reaction Ti(N(CH3)2)3Cp(g) + 4 SiH3Cl(g) → TiSi2(s) + CpH(g) + 3 CH3NCH2(g) + 2 SiCl2(g) + 7 H2(g)
functional: CCSD(T) with measured sublimation enthalpies and rev-vdW-DF2's formation energy of the solid
reaction enthalpy at 298 K: 6.25 eV

PtF6(g) + 3 HCHO(g) → Pt(s) + 3 CO(g) + 6 HF(g)
functional: ωB97M-V with measured sublimation enthalpies
remark: this method missed its lab check
reaction enthalpy at 298 K: -11.19 eV

reaction WH2Cp2(g) + 2 NH3(g) → W(s) + 4 C2H4(g) + 2 HCN(g)
functional: ωB97M(2) with measured sublimation enthalpies
remark: the same calculation in ωB97M-V missed its lab check
reaction enthalpy at 298 K: 3.76 eV

reaction Mo(N(CH3)2)4(g) + 2 SiH3CH3(g) → MoSi2(s) + 4 CH3NCH2(g) + 5 H2(g) + 2 CH3(g)
functional: ωB97M(2) with measured sublimation enthalpies and rev-vdW-DF2's formation energy of the solid
remark: the same calculation in ωB97M-V missed its lab check
reaction enthalpy at 298 K: 4.83 eV

the reaction Mo(N(CH3)2)4(g) + 8 O2(g) → Mo(s) + 8 CO2(g) + 12 H2(g) + 2 N2(g)
functional: CCSD(T) with measured sublimation enthalpies
reaction enthalpy at 298 K: -33.63 eV

reaction Ru(CH2CHCHCH2)(PhEt)(g) + 4 CH3CH2OH(g) → Ru(s) + 4 CH3CHO(g) + 6 C2H4(g), PhEt: ethylbenzene
functional: ωB97M-V with measured sublimation enthalpies
remark: this method missed its lab check
reaction enthalpy at 298 K: 3.67 eV